{"formula": "V2RbCsN4", "sg": "F-43m", "xc": "MACE-MPA-0 (machine-learned potential)", "remark": "doubtful: the cell and its end members may not have kept one structure", "alloy formation enthalpy from the I-42d parent compounds RbVN2 and CsVN2 [meV/atom]": 5.250}